Simulation summary

Crystal  Symmetry  System  Method  Result  lab value
KZn4SnAs2  P-6m2, no. 187  -  DFT (PBEsol)  intrinsic (phonon-limited) resistivity along the easy transport direction at 300 K 33.36 μΩ cm; resistivity anisotropy ρ_max/ρ_min 217.25; phonon-limited electrical resistivity at 77 K from the Ziman formula 11.06 μΩ cm; phonon-limited temperature coefficient of resistivity α (300 K) 0.34 % per K; Drude relaxation time at 300 K 9.7 fs; DFT-PBEsol intraband plasma frequency 3.18 eV  -
CsCaTaO4  R-3, no. 148  -  DFT (r2SCAN)  static ε_r 6  -
Nd8Ti8O19Se9  Pm, no. 6  -  DFT (r2SCAN)  energy above the convex hull of competing phases 39 meV per atom  -
Zr3Pb  Cmcm  -  DFT (r2SCAN)  magnetization M 0.0 μB/atom  -
NaCu2NbS4  Ama2, no. 40  -  DFT (r2SCAN)  magnetization M 0.0 μB/atom  -
pyrite-type SiN2  -  -  DFT (r2SCAN)  static ε_r 11  -
Mg3Ni2AuH3  Pmmm, no. 47  -  DFT (PBE)  enthalpy of formation -0.3 eV per atom  -
FeN4  P-1  -  DFT (r2SCAN)  hyperbolic bandwidth 0.00 eV; chroma √(a*² + b*²) 8; lightness index L* 65; CIELAB a* 4; b* color value (+ yellow, − blue) 7; minimum principal-axis plasma energy ħω_p,min 1.09 eV  -
CsW4S8  P-1, no. 2  -  r²SCAN+rVV10  magnetization M 0.0 μB/atom  -
K2Sb2B2O7  P-3m1  start: PBE  GW (G₀W₀@PBE)  calculated bandgap energy 4.5 eV  -
YNiSi  Pnma, no. 62  -  DFT (r2SCAN)  magnetization M 0.0 μB/atom  -
ThSbTe  P4/nmm, no. 129  -  r²SCAN+D4  mass density 8.91 g/cc; energy above the convex hull of competing phases -49 meV per atom; Fermi-level density of states 0.41 per eV per atom  -
KPtAg  Imma  -  DFT (r2SCAN)  magnetization M 0.0 μB/atom  -
KTi3Bi3Te  Fmm2  -  DFT (r2SCAN)  mass density 7.36 g/cc; energy above the convex hull of competing phases 6 meV per atom; E_coh 3.51 eV per atom; Fermi-level density of states 0.38 per eV per atom  -
SrPbTi2O6  I4mm, no. 107  -  DFT (r2SCAN)  calculated bandgap energy 2.3 eV  Pb0.5Sr0.5TiO3 (alloy): optical gap = 3.55 eV (film)
Tl5S2I  I4/mcm, no. 140  -  DFT (r2SCAN)  enthalpy of formation -0.5 eV per atom  -